Calculated properties

Within DFT (PBEsol), monoclinic ordered BaMg2Sb0.5As1.5 (space group No. 8) is found to have a volume of 27.7 Å³/atom.
Within DFT (LDA), tetragonal HfTaC2 (space group No. 123) is found to have a calculated band gap of 0.00 eV.